Simulation summary

the (110) BaSr4Ca8 surface in C2/m, No. 12 (thickness t = 15.5 Å) was studied in MACE-MPA-0 (machine-learned potential), where its surface energy per unit area equals 0.41 J/m². the (110) α-LiBi surface (thickness t = 11.8 Å) was studied in optB86b-vdW (remark: doubtful: it includes the strain energy of another functional's geometry), where its surface energy per unit area equals 0.48 J/m². Within r²SCAN, the (10-10) C14 CeOs2 surface in P63/mmc, No. 194 (thickness t = 4.6 Å) is found to have a surface energy per unit area of 2.10 J/m². the (001) Ag2In surface in Cmcm, No. 63 (thickness t = 12.0 Å) was studied in r2SCAN+SOC (remark: doubtful: it includes the strain energy of another functional's geometry), where its surface energy per unit area equals 0.65 J/m². the (100) SrMgAg5 surface in I-4m2, No. 119 (thickness t = 10.8 Å) was studied in PBEsol, where its surface energy per unit area equals 1.00 J/m². Within r²SCAN, the (100) Ga6PAs5 surface in C2, No. 5 (thickness t = 17.9 Å) is found to have a surface energy per unit area of 0.72 J/m². the (100) PdIn surface in C2/m, No. 12 (thickness t = 17.7 Å) was studied in r²SCAN, where its surface energy per unit area equals 1.42 J/m². the (10-11) Ag4In surface in R-3m, No. 166 (thickness t = 7.7 Å) was studied in HSEsol (remark: doubtful: it includes the strain energy of another functional's geometry), where its surface energy per unit area equals 0.79 J/m². the (010) β-SrHN surface (thickness t = 5.8 Å) was studied in PBEsol, where its surface energy per unit area equals 0.88 J/m². the (001) VB3 surface in C2/m, No. 12 (thickness t = 11.0 Å) was studied in HSE06 (remark: doubtful: it includes the strain energy of another functional's geometry), where its surface energy per unit area equals 3.96 J/m². Within PBEsol, the (001) AuAsTe surface in P21/c, No. 14 (thickness t = 12.9 Å) is found to have a surface energy per unit area of 0.44 J/m². Within r2SCAN+D3(BJ)-ATM, the (100) Sc4GeO8 surface in C2/m, No. 12 (thickness t = 10.1 Å) is found to have a surface energy per unit area of 1.45 J/m². The (100) surface of Ag5Cu3 in C2/m (4.5 Å film) was studied in MEAM (force field), where its surface energy per unit area equals 1.01 J/m². Within HSE06, the (110) Ti4CN3 surface in P2/c, No. 13 (thickness t = 7.6 Å) (remark: doubtful: it includes the strain energy of another functional's geometry) is found to have a surface energy per unit area of 2.20 J/m². Within r²SCAN, the (111) Sc6Ga2N surface in Fm-3m, No. 225 (thickness t = 10.0 Å) is found to have a surface energy per unit area of 1.37 J/m². Within HSE06, the (110) Ru2PtNiAl4 surface in P4/mmm, No. 123 (thickness t = 8.5 Å) (remark: doubtful: it includes the strain energy of another functional's geometry) is found to have a surface energy per unit area of 2.09 J/m².